According to MGGAC, a (100)-oriented film of Cu5Pd7 (about 7 Å thick ({10-10} on the underlying hexagonal axes)) has a work function of 5.00 eV.
According to vdW-DF3-opt1, Mo substituting for Si (12-fold site) in C49 TiSi2 (Cmcm) (25% Mo) has a density of states within about 0.4 eV of the Fermi level of 0.521 states/eV per atom.
At the vdW-DF-C09 level, gallium incorporated on the lead sublattice (Ga_Pb) (site 2 of 2) in IrLiO6Pb2 (R3, no. 146) (1 in 8) (remark: doubtful: it includes the strain energy of another functional's geometry) shows a substitution energy of -0.46 eV.
At the r2SCAN level, B substituting for N in CaNiCN (P4/nmm) (1 in 8) shows a substitution energy of 3.27 eV.